Computed values

GaIn3N3As (space group Pm, No. 6), uniaxial [100] strain of -3.6%, laterally clamped / DFT-r2SCAN / density of states within about 0.2 eV of the Fermi energy: 0.091 states/eV per atom / strain energy per atom: 16.70 meV atom⁻¹ / σ_uniaxial (tensile > 0): -8.587 GPa
ordered GaP0.2Sb0.8 (space group P4/mmm, No. 123), 1.5 GPa / DFT-r2SCAN (remark: doubtful) / density of states within about 0.2 eV of the Fermi energy: 0.435 states/eV per atom
CuAuZn2Ge2 (space group R3m) / DFT-PBE / density of states within about 0.2 eV of the Fermi energy: 0.320 states/eV per atom
WTa (space group Cmmm, No. 65), (001) in-plane biaxial strain of +1.2% / WC / density of states within about 0.2 eV of the Fermi energy: 0.705 states/eV per atom / Fermi-surface average of vF: 6.711 10⁵ m/s